{"compound": "vacancy-ordered double perovskite Rb2SnCl6", "space_group": "Fm-3m", "system": "neutral Rb vacancy, 36-atom cell", "method": "PBE+D3(BJ)", "remark": "doubtful", "net spin magnetic moment per cell [μ_B]": 0.000, "largest atomic spin magnetic moment [μ_B]": 0.000}
{"compound": "Li2SrNb2O7", "space_group": "Cmcm", "system": "neutral O-site vacancy (site 2 of 4), supercell of 24 atoms", "method": "DFT (PBE)", "remark": "doubtful: the moment doesn't fit the electron count, so bands are partly filled on this k-mesh", "net spin magnetic moment per cell [μ_B]": 1.58, "largest atomic spin magnetic moment [μ_B]": 0.172}
{"compound": "ordered Cd0.5Zn0.5O", "space_group": "Cm", "system": "neutral Cd-site vacancy, +3% biaxial strain in the (10-10) plane of the ordered structure, 36-atom supercell", "method": "DFT (PBE)", "net spin magnetic moment per cell [μ_B]": 1.927, "largest atomic spin magnetic moment [μ_B]": 0.277}
{"compound": "Sc4Y3N7", "space_group": "C2/m", "system": "Mn dopant on a Sc site (site 1 of 2), substituted fraction x = 1/12", "method": "DFT (PBEsol)", "remark": "doubtful: the moment doesn't fit the electron count, so bands are partly filled on this k-mesh", "net spin magnetic moment per cell [μ_B]": 2.667, "largest atomic spin magnetic moment [μ_B]": 2.413}
{"compound": "Al5GaN6", "space_group": "P31m", "system": "neutral interstitial N, supercell of 36 atoms", "method": "r2SCAN meta-GGA", "net spin magnetic moment per cell [μ_B]": 1, "largest atomic spin magnetic moment [μ_B]": 0.452}
{"compound": "ordered Ga0.5Al1.5O3", "space_group": "R-3", "system": "neutral Al-site vacancy (site 1 of 2), supercell of 40 atoms", "method": "DFT (PBE)", "net spin magnetic moment per cell [μ_B]": 3, "largest atomic spin magnetic moment [μ_B]": 0.265}
{"compound": "MgCu2O4", "space_group": "C2/c", "system": "neutral Cu antisite on the Mg site, supercell of 28 atoms", "method": "PBE+D3(BJ)+U", "net spin magnetic moment per cell [μ_B]": 1, "largest atomic spin magnetic moment [μ_B]": 0.716}
{"compound": "MoS2", "system": "Fe dopant on a Mo site in a sheet, 25% Fe doping", "method": "PBEsol+U", "net spin magnetic moment per cell [μ_B]": 2, "largest atomic spin magnetic moment [μ_B]": 2.903}
{"compound": "ordered Si0.5Ge0.5O2", "space_group": "Cmmm", "system": "Ag dopant on a Ge site, biaxial ε_∥ = -2.25% on (001) ≡ {001}_tet, doping level 1/4", "method": "DFT (PBEsol)", "remark": "doubtful", "net spin magnetic moment per cell [μ_B]": 0.500, "largest atomic spin magnetic moment [μ_B]": 0.195}
{"compound": "MnS", "space_group": "R-3m", "system": "Cl dopant on a S site, substituted fraction x = 1/14", "method": "DFT (PBEsol)", "remark": "doubtful", "net spin magnetic moment per cell [μ_B]": 0.001, "largest atomic spin magnetic moment [μ_B]": 3.852}
{"compound": "alpha-Ge3N4", "system": "O dopant on a N site (site 2 of 4), substituted fraction x = 1/16", "method": "HSE06 hybrid DFT", "remark": "doubtful", "net spin magnetic moment per cell [μ_B]": 0.000, "largest atomic spin magnetic moment [μ_B]": 0.000}
{"compound": "MgIn2S4", "space_group": "I4_1/amd", "system": "As dopant on a S site, substituted fraction x = 1/16", "method": "SCAN", "remark": "doubtful", "net spin magnetic moment per cell [μ_B]": 0.333, "largest atomic spin magnetic moment [μ_B]": 0.103}
{"compound": "MnPS3", "space_group": "C2/m", "system": "vanadium dopant on a Mn site, substituted fraction x = 1/6", "method": "TPSS", "net spin magnetic moment per cell [μ_B]": 2, "largest atomic spin magnetic moment [μ_B]": 4.244}
{"compound": "ScZnInO4", "space_group": "R3m", "system": "neutral Zn-site vacancy, supercell of 28 atoms", "method": "DFT (PBEsol)", "net spin magnetic moment per cell [μ_B]": 2, "largest atomic spin magnetic moment [μ_B]": 0.450}
{"compound": "β-Si3N4", "system": "C dopant on a N site (site 1 of 2), 12.5% C doping", "method": "r2SCAN meta-GGA", "remark": "doubtful", "net spin magnetic moment per cell [μ_B]": 0.111, "largest atomic spin magnetic moment [μ_B]": 0.032}
{"compound": "ordered Mo0.5W0.5S2", "space_group": "P-6m2", "system": "Re dopant on a Mo site, (0001)-oriented, in-plane biaxial strain of -1%, 1 of 4 sites doped", "method": "DFT-LDA", "remark": "doubtful", "net spin magnetic moment per cell [μ_B]": 0.004, "largest atomic spin magnetic moment [μ_B]": 0.002}
{"compound": "ordered Cs0.5K0.5HF2", "space_group": "I422", "system": "neutral Cs-site vacancy, 32-atom supercell at -1.5% (001) epitaxial strain", "method": "PBE+D3", "net spin magnetic moment per cell [μ_B]": 1, "largest atomic spin magnetic moment [μ_B]": 0.089}
{"compound": "Al4SbAs3", "space_group": "P-43m", "system": "neutral Al-on-As antisite, 32-atom cell", "method": "r2SCAN meta-GGA", "remark": "doubtful", "net spin magnetic moment per cell [μ_B]": 2}
{"compound": "In2PN", "space_group": "P-4m2", "system": "neutral In vacancy, 32-atom cell", "method": "DFT (PBE)", "remark": "doubtful: the moment doesn't fit the electron count, so bands are partly filled on this k-mesh", "net spin magnetic moment per cell [μ_B]": 0.731, "largest atomic spin magnetic moment [μ_B]": 0.153}
{"compound": "WSSe", "system": "Sb dopant on a S site in a sheet, substituted fraction x = 1/12", "method": "r2SCAN meta-GGA", "remark": "doubtful: the moment doesn't fit the electron count, so bands are partly filled on this k-mesh", "net spin magnetic moment per cell [μ_B]": 0.783, "largest atomic spin magnetic moment [μ_B]": 0.095}
{"compound": "In4GaP5", "space_group": "Cm", "system": "neutral Ga interstitial, 30-atom cell", "method": "DFT-LDA", "remark": "doubtful", "net spin magnetic moment per cell [μ_B]": 0.000, "largest atomic spin magnetic moment [μ_B]": 0.000}
{"compound": "wurtzite MgS", "system": "neutral Mg-site vacancy, supercell of 36 atoms", "method": "LAK", "net spin magnetic moment per cell [μ_B]": 2, "largest atomic spin magnetic moment [μ_B]": 0.306}
{"compound": "beta-Li3PO4", "space_group": "Pmn21", "system": "Si substituting for P, 1 in 4", "method": "LAK", "net spin magnetic moment per cell [μ_B]": 1, "largest atomic spin magnetic moment [μ_B]": 0.222}
{"compound": "HfSiO4", "space_group": "P-6m2", "system": "N dopant on an O site (next to 1 Si), substituted fraction x = 1/24", "method": "DFT-LDA", "net spin magnetic moment per cell [μ_B]": 1.001, "largest atomic spin magnetic moment [μ_B]": 0.509}
{"compound": "K2PtCl4", "space_group": "P4/mmm", "system": "Se dopant on a Cl site, substituted fraction x = 1/16", "method": "vdW-DF", "net spin magnetic moment per cell [μ_B]": 1, "largest atomic spin magnetic moment [μ_B]": 0.596}
{"compound": "ordered Sn0.5Si0.5O2", "space_group": "Cmmm", "system": "neutral Sn-site vacancy, biaxially strained by +1.5% in the (001) plane (tetragonal {001}), cell of 24 atoms", "method": "DFT (PBEsol)", "remark": "doubtful: the moment doesn't fit the electron count, so bands are partly filled on this k-mesh", "net spin magnetic moment per cell [μ_B]": 1.509, "largest atomic spin magnetic moment [μ_B]": 0.196}
{"compound": "Mo2S3Se", "space_group": "Pmn21", "system": "Fe substituting for Mo (next to 6 S), 12.5% Fe", "method": "PBE+D3(BJ)", "net spin magnetic moment per cell [μ_B]": 1.997, "largest atomic spin magnetic moment [μ_B]": 1.788}
{"compound": "GaAlS3", "space_group": "P-1", "system": "Br dopant on a S site (next to 3 Al and 1 Ga), substituted fraction x = 1/18", "method": "RPBE+D3", "remark": "doubtful: the moment doesn't fit the electron count, so bands are partly filled on this k-mesh", "net spin magnetic moment per cell [μ_B]": 0.666, "largest atomic spin magnetic moment [μ_B]": 0.129}
{"compound": "pyrite-type CdS2", "space_group": "Pa-3", "system": "Br dopant on a S site, substituted fraction x = 1/16", "method": "r2SCAN meta-GGA", "remark": "doubtful", "net spin magnetic moment per cell [μ_B]": 1}
{"compound": "CrReO4", "space_group": "P-43m", "system": "Bi dopant on a Cr site, substituted fraction x = 1/8", "method": "r2SCAN meta-GGA", "remark": "doubtful", "net spin magnetic moment per cell [μ_B]": 35}
{"compound": "monoclinic HfO2", "system": "neutral Hf-site vacancy, supercell of 24 atoms", "method": "DFT (PBE)", "net spin magnetic moment per cell [μ_B]": 4, "largest atomic spin magnetic moment [μ_B]": 0.753}
{"compound": "Ba2LaRuO6", "space_group": "R-3", "system": "Ir substituting for Ru, 25% Ir", "method": "DFT (PBEsol)", "remark": "doubtful", "net spin magnetic moment per cell [μ_B]": 11}